DFT results

According to r2SCAN+rVV10, Al3AsP2 (space group Cmc21) has an atomic volume of 21 Å3/atom.